First-principles data

r2SCAN+rVV10 predicts that the band of the symmetric Si-H stretch of SiH2 bonded to two Ge (one mode per cell) at the reacting site after the step SiH2(g) → SiH2* (at neighbouring atoms of two dimers in one row (bare Ge and bare Ge)) on clean Si(001)-(2×1) surface (in-plane cell area of 2.4 nm²) (remark: the product may have lower forms) has a harmonic wavenumber of 2154 cm-1, an anharmonic wavenumber (Morse estimate) of 2074 cm-1 and a harmonic wavenumber with D in place of H of 1541 cm-1.
HSE06 at r2SCAN's lattice gives interstitial H next to interstitial O in alpha-quartz SiO2 (P3221) (charge -1, C1 symmetry, local vibrational mode: the only one, mainly a stretch of O-H) a harmonic wavenumber of 3922 cm-1.
r2SCAN+rVV10 predicts that the band of the scissor of NH2 bonded to Si (3 modes per cell) at the reacting site after the step N-H* + Hf(NEtMe)4 → N-Hf(NEtMe)3* + HNEtMe on β-Si$_{3}$N$_{4}$(0001) (NH$_{2}$: 6.0 nm⁻², NH: 6.0 nm⁻²) (in-plane cell area of 1.5 nm²) (remark: such values missed their lab check in r2SCAN+rVV10; the product may have lower forms) has a harmonic wavenumber (intensity-weighted mean) of 1544 cm-1 and a harmonic wavenumber with D in place of H of 1149 cm-1.